## SiH3 adsorbed on Rh(111) precovered with 11.9 F per nm², 1.01 nm² cell
rev-vdW-DF2 results
remark: this method missed its lab check on clean surfaces; an adsorbed state may be short-lived
formation energy (against SiH4(g) and H2(g)): -0.44 eV